DFT results

monoclinic Gd6Cs2N2Te7 (C2/m) by r2SCAN+rVV10 → mean atoms-in-molecules (AIM) basin volume for Cs 40.2 Å³, mean atoms-in-molecules (AIM) basin volume for Gd 18.3 Å³, mean atoms-in-molecules (AIM) basin volume for N 16.2 Å³, mean atoms-in-molecules (AIM) basin volume for Te 48.9 Å³